{"compound": "bare W(110) versus amorphous Si3N4 with surface densities of 4.3 nm⁻² NH2 and 4.3 nm⁻² NH", "system": "initial uptake of HfCl4 after the inhibitor 1,3-dimethylimidazol-2-ylidene (100 Pa; a full layer wherever it stays), precursor at 10 Pa", "method": "transition-state theory on optB88-vdW//r2SCAN+rVV10 (no better than guessing on published processes)", "remark": "r2SCAN+rVV10 missed its lab check on sticking probabilities; first steps on ideal surfaces, not a film's selectivity; one patch of a glass that a learned potential made; the limits are for a further step that takes 1 s or no time; the slab has a lower form; this approach missed its lab check on selectivity; uptake on Si3N4 may be too high; uptake on W(110) is rough", "lower limit of log10 of the uptake rate on W(110) over that on Si3N4 (150 °C)": -15.5, "lower limit of log10 of the uptake rate on W(110) over that on Si3N4 (250 °C)": -15.9, "lower limit of log10 of the uptake rate on W(110) over that on Si3N4 (350 °C)": -16.2, "upper limit of log10 of the uptake rate on W(110) over that on Si3N4 (150 °C)": -5.6, "upper limit of log10 of the uptake rate on W(110) over that on Si3N4 (250 °C)": -5.4, "upper limit of log10 of the uptake rate on W(110) over that on Si3N4 (350 °C)": -5.2}